Q: What does DFT (r2SCAN) give for KCuHfTeSe2 [C2/m, monoclinic] (elements: metals) (remark: another defect is cheaper)?
A: The lowest formation energy of an A_B + B_A antisite defect pair is 1.75 eV.

Q: What does DFT (r2SCAN) give for the (001) surface of CaScNiGa3 [I-4m2] (no spin)?
A: The workfunction is 2.4 eV.